Crystal & Space group & Case & Theory & Remark & Lowest principal value of the elastic dipole (positive if it expands the crystal) (charge 0) [eV] & Middle principal value of the elastic dipole (positive if it expands the crystal) (charge 0) [eV] & Highest principal value of the elastic dipole (positive if it expands the crystal) (charge 0) [eV] \\
\hline
wurtzite AlN & P63mc & Ti on Al's site next to Y on Al's site, in its lowest form at each charge & r2SCAN & not checked against measurements & 13.3 & 26.4 & 28.0 \\